Q: What does r2SCAN meta-GGA give for B1 SrS?
A: The VRH shear modulus G is 35.13 GPa, the Young's modulus (Voigt–Reuss–Hill average) is 86.15 GPa, the C11 is 119.2 GPa, the C12 is 19.02 GPa, the C44 is 27.62 GPa and the highest Gamma-point phonon wavenumber of the calculated cell is 221.4 cm^-1.

Q: What does PBEsol+DMFT give for a (110)-oriented surface of orthorhombic yttrium nickel phosphide (Y2NiP) (space group #38) (8.3 Å slab)?
A: The long-time d-shell moment in the paramagnet (maximum over sites) is 0.044 μB, the largest instantaneous d-shell moment m_inst is 1.022 μB and the quasiparticle mass enhancement factor m*/mb is 1.062.

Task: estimate the DFT (PBEsol) result for an Au-for-Ti substitution in tetragonal Ti-Pd compound TiPd2 (space group #139) (with 11.1% gold).
Answer: D(E) averaged from about 0.4 eV below to about 0.4 eV above EF 0.598 states/eV per atom

Task: estimate the r2SCAN meta-GGA result for tetragonal Mg-Au-Bi compound Mg2Au3Bi (space group #123).
Answer: ΔEf -0.4 eV/atom

Task: estimate the HSE06 hybrid DFT result for triclinic hafnium zirconium zinc nitride (Hf2Zr16Zn3N3) (space group #1) (middle pair) (remark: doubtful: it includes the strain energy of another functional's geometry).
Answer: binding energy Eb of the defect pair (negative for attraction) 0.060 eV

Q: What does vdW-DF give for a neutral Zn vacancy (site 3 of 3) in tetragonal Ba-Pt-Pd-Zn compound Ba2Pt3PdZn4 (space group #115) (30-atom supercell)?
A: The D(E) averaged from about 0.4 eV below to about 0.4 eV above EF is 0.300 states/eV per atom.

Q: What does DFT-LDA give for orthorhombic Ag2SnS2Se(100) (space group #36) (6.1 Å slab)?
A: The ionization energy is 5.9 eV.

Q: What does r²SCAN+rVV10 give for trigonal Ge3Si2C(11-20) (space group #156) (3.7 Å slab)?
A: The EA is 4.4 eV.

Task: estimate the HSE06 hybrid DFT result for an Ir-for-Cu substitution in stannite-type Cu2ZnGeS4 (1 out of 8) (remark: doubtful: a hybrid seldom loses a moment, so this one has probably kept a false state from its start).
Answer: calculated maximum bandgap in the neighbourhood of the Fermi energy 0.622 eV, calculated HOMO-LUMO gap 0.000 eV, total spin moment per cell 0.000 μB and maximum site-projected spin moment 0.001 μB
When undoped Cu2ZnGeS4 (stannite, I-42m) is measured, the band gap is 2.25 eV (300 K, direct).

Task: estimate the r2SCAN meta-GGA result for a neutral Se interstitial in Co4AgSe8 (space group I-4m2) (26-atom cell).
Answer: largest displacement magnitude among host-lattice atoms 0.210 angstrom

Task: estimate the DFT-LDA result for a (110)-oriented surface of tetragonal iridium nickel oxide (IrNiO4) (space group #109) (8.8 Å slab).
Answer: net magnetization 0.0 μB per atom

Task: estimate the DFT (PBEsol) result for a Ti-for-Nb substitution in monoclinic niobium vanadium oxide (NbVO5) (space group #12) (1 out of 6).
Answer: total spin moment per cell 1 μB and maximum site-projected spin moment 0.691 μB

Q: What does HISS give for the (110) surface of Pt3AuZn4 (space group P4/mmm) (4.0 Å film)?
A: The calculated bandgap energy is 0.0 eV.

Task: estimate the HSE06 hybrid DFT result for a S-for-C substitution in hexagonal titanium tantalum aluminum carbide (TiTaAlC) (space group #187) (1 out of 8).
Answer: D(E) averaged from about 0.4 eV below to about 0.4 eV above EF 0.299 states/eV per atom

Task: estimate the mBEEF result for trigonal Ba-Rh compound Ba2Rh(11-20) (space group #164) (11.1 Å slab) (remark: doubtful: it includes the strain energy of another functional's geometry).
Answer: surface energy γ 0.3 J m-2

Task: estimate the r²SCAN+SOC result for a neutral Y vacancy in trigonal Mg3Y3PdCuAl (space group #143) (27-atom supercell).
Answer: D(E) averaged from about 0.4 eV below to about 0.4 eV above EF 0.686 states/eV per atom